DFT results

Q: What does RPBE on r2SCAN geometries give for Cu dissolved in hexagonal TiB₂ (titanium diboride) (P6/mmm, no. 191) (chemical potentials bounded by the elemental phases or spontaneous vacancy formation, competing compounds not considered) (remark: not checked against measurements; may not be converged with the cell's size; this route is in doubt)?
A: The equilibrium activation energy of diffusion as an interstitial, from its most stable site (Ti-rich) is 6.89 eV and the equilibrium activation energy of diffusion as an interstitial, from its most stable site (B-rich) is 7.16 eV.

Q: What does r2SCAN+rVV10//rev-vdW-DF2 give for Ir(acac)3 adsorbed on Al/Ir-terminated IrAl(110) (acac: acetylacetonate) (remark: the same calculation in rev-vdW-DF2 missed its lab check on binding energies)?
A: The harmonic free energy of adsorption at 10 Pa (200 °C) is 0.15 eV, the harmonic free energy of adsorption at 10 Pa (300 °C) is 0.52 eV and the harmonic free energy of adsorption at 10 Pa (400 °C) is 0.88 eV.

Task: estimate the r2SCAN ΔSCF on r2SCAN+rVV10 geometries result for a Cl atom (bonded to Si, and to Ti of the surface) of intact adsorbed SiMe3Cl on bare TiN(100) (coverage 0.86 per nm²) (remark: not checked against measurements; at best metastable, as a reacted form is lower; the hole is probably overscreened in this small cell).
Answer: core-level Cl 2p3/2 binding-energy shift (relative to Cl bonded to Si in gaseous SiMe3Cl, after adding the adsorbate-free surface's work function) -1.17 eV and final-state (screening) part of the Cl 2p3/2 shift (relative to Cl bonded to Si in gaseous SiMe3Cl, after adding the adsorbate-free surface's work function) -2.02 eV

Q: What does LAK on r2SCAN geometries give for a Zn atom (bonded to 4 O at 1.92 to 2.05 Å) in amorphous InGaZnO_x (In/Ga/Zn molar ratio 1/1/4) (no defects, quench #2) (remark: such values missed their lab check; a learned potential made the glass)?
A: The quadrupole coupling C_Q of ⁶⁷Zn is -18.1 MHz.

Q: What does r2SCAN + Boltzmann transport with a constant relaxation time give for cubic CdPd₃O₄ (Pm3̄n, no. 223) (relaxed using the r2SCAN functional) (remark: this method missed its lab check on Hall coefficients for a constant mean free path; it has a gap, or nearly one, in some functional, so may be no metal; the mean Hall coefficient's sign depends on the scattering that is assumed)?
A: The ordinary weak-field Hall coefficient at 295 K (negative if electron-like) is 15.1 ×10⁻¹⁰ m³/C.

Q: What does PBE0-D3(BJ)//ωB97X-D3(BJ) give for Cl⁺ fragment ion production via e⁻ + WF₄Cl → WF₄ + Cl⁺ + 2e⁻ in the gas phase (remark: not checked against measurements)?
A: The thermochemical threshold energy at 0 K is 16.36 eV.

Q: What does LAK on r2SCAN geometries give for an In atom (neighbours O at 2.07, 2.09, 2.09 and 2.10 Å; nearest metal Ga at 3.17 Å; 2.27 Å from the defect) at an O vacancy (charge +1; the missing O was bonded to 2 In and 1 Ga; nearest metals Ga at 2.0 Å, In at 2.3 Å, In at 2.6 Å, Zn at 2.8 Å and In at 3.1 Å) in amorphous InGaZnO4 (cooled at 270 K/ps) (remark: not checked against measurements; a learned potential made the glass; the isotropic part lacks core polarization; this form is never the stable one in HSE06)?
A: The isotropic ¹¹⁵In hyperfine coupling is 938 MHz, the principal ¹¹⁵In hyperfine value (smallest in size) is 894 MHz, the principal ¹¹⁵In hyperfine value (middle in size) is 896 MHz and the principal ¹¹⁵In hyperfine value (largest in size) is 1023 MHz.

Task: estimate the RPBE//rev-vdW-DF2 result for *O₃ → *O₂ + *O over Ru(101̄5) (remark: not checked against measurements).
Answer: reaction energy (each species adsorbed separately) -3.20 eV

Task: estimate the PBEsol + Boltzmann transport with a constant relaxation time result for 211 MAX phase vanadium aluminium carbide (relaxed using the r2SCAN functional) (remark: the same calculation in r2SCAN missed its lab check on Hall coefficients for a constant mean free path; a component's sign depends on the scattering that is assumed; so anisotropic that a polycrystal's value can lie far from the mean).
Answer: ordinary weak-field Hall coefficient at 295 K (negative if electron-like) (field along a) -2.48 ×10⁻¹⁰ m³/C, ordinary weak-field Hall coefficient at 295 K (negative if electron-like) (field along c) 0.379 ×10⁻¹⁰ m³/C and ordinary weak-field Hall coefficient at 295 K (negative if electron-like) (averaged over directions) -1.53 ×10⁻¹⁰ m³/C

Task: estimate the optB86b-vdW result for a 4-monolayer-thick WSe₂ film with AbA BcB CaC BcB stacking order (bottom-up stacking notation, uppercase anions) (remark: not checked against measurements).
Answer: mean electrostatic potential at layer 2's atoms minus layer 1's (from the bottom) -40.9 mV, mean electrostatic potential at layer 3's atoms minus layer 2's (from the bottom) -48.8 mV and mean electrostatic potential at layer 4's atoms minus layer 3's (from the bottom) 39.1 mV

Q: What does HISS give for oxygen vacancy near the a-SiO₂/a-InGaZnO₄ interface (model 2) (a-InGaZnO₄ side, 1.3 Å from interface 2, local coordination 2 In + 1 Zn) (remark: one site in one model; the glass itself may hold the carrier; a lower structure may be missing; the same calculation in HSE06 missed its lab check)?
A: The transition level above valence band of amorphous InGaZnO4 (+2/0) is 3.33 eV.

Task: estimate the r2SCAN result for mode I cleavage on (111) in tetragonal TiAl (titanium monoaluminide) (P4/mmm, no. 123) (L1₀-ordered, cleavage between atomic layers 2.31 Å apart, exposing titanium and aluminum on each side) (remark: r2SCAN probably overstates the clean faces' magnetism).
Answer: traction (at a rigid opening of 1.05 Å) 19.2 GPa, traction (at a rigid opening of 1.4 Å) 12.5 GPa, traction (at a rigid opening of 1.9 Å) 6.69 GPa, traction (at a rigid opening of 2.6 Å) 2.65 GPa and traction (at a rigid opening of 3.6 Å) 0.64 GPa

Task: estimate the PBEsol on r2SCAN geometries result for vacancy-mediated Ru diffusion in hexagonal Ta₂AlC (P6₃/mmc, no. 194) (Al-site substitutional–vacancy pair, vacancy also on the Al site) (remark: not checked against measurements; the host rearranges differently round the pair and the lone vacancy).
Answer: solute-vacancy binding energy (positive if they attract) -0.03 eV

Q: What does r2SCAN+rVV10 give for the etch step (*O)2SiF2 + H2O(g) → (*O)SiF2(OH) + *OH (H2O breaking the Si-O back bond; once the site has reacted with 1 HF) on amorphous SiO2 with 1.4 free OH per nm² (at the Si that starts bonded to F at 1.58, F at 1.58, O at 1.59 and O at 1.60 Å, whose 1.60 Å bond breaks, 1.45 nm² cell) (remark: one patch of a glass that a learned potential made; one site of one small amorphous model; the surface is metastable, as it has a lower form)?
A: The zero-point correction to the activation barrier (from the adsorbed state) is -0.08 eV, the zero-point correction to the transition-state energy (relative to the separated reactants) is 0.00 eV, the zero-point correction to the adsorption energy before reaction is 0.08 eV and the zero-point correction to the reaction energy (from the separated reactants to the product) is 0.06 eV.

Q: What does PBEsol on HSE06 geometries give for a Ni interstitial (Niᵢ) in monoclinic hafnium dioxide (P2₁/c, no. 14) (charge +3, spin 1/2, about C1 symmetry, nucleus: O with 4 Hf at 2.15 to 2.34 Å and 1 Ni at 2.42 Å, 2.42 Å from the atom with the most spin)?
A: The isotropic ¹⁷O hyperfine coupling a is -22.9 MHz, the axial ¹⁷O hyperfine coupling b (A∥ = a + 2b) is -20.1 MHz, the quadrupole coupling eQVzz/h of ¹⁷O is -3.55 MHz and the net spin on the atom (in its Voronoi cell) is 0.125 electrons.

Q: What does r2SCAN ΔSCF on r2SCAN+rVV10 geometries give for a Cl atom (in AlCl; bonded to Al) of reacted AlCl3 (split into AlCl (on Mo) and 2 × Cl (on Mo)) on Mo(110) (clean surface) (adsorbate coverage of 0.89 per nm²) (remark: its lab check passed, but had no case like this; other products may be lower; a charge-transfer final state, so the main line may lie higher)?
A: The core-level Cl 2p3/2 binding energy (from the Fermi level, calibrated to one measured line) is 198.71 eV.